Computed values

SevenNet-0 (machine-learned potential) gives WIrCuAl3 in P2/m (remark: doubtful: it relaxed to a cell whose proportions differ from the given one's by over 8%) a bulk modulus B of 131 GPa.
vdW-DF-C09 predicts that YNbO4 (yttrium orthoniobate) in Cmcm (remark: doubtful: it includes the strain energy of another functional's geometry) has a formation energy from the elements of -3.25 eV per atom.